Calculations on a Ga atom (bonded to 4 O; 3.31 Å from the defect) at an O vacancy (charge +2; the missing O was bonded to 1 In, 1 Ga and 1 Zn; nearest metals Zn at 2.0 Å, In at 2.3 Å, Ga at 2.9 Å, Zn at 3.2 Å and Ga at 3.3 Å) in amorphous InGaZnO4 of low density (4.75 g/cm³) with LAK on r²SCAN geometries (remark: such values missed their lab check; a learned potential made the glass) yield a C_Q(⁷¹Ga) of -24.7 MHz.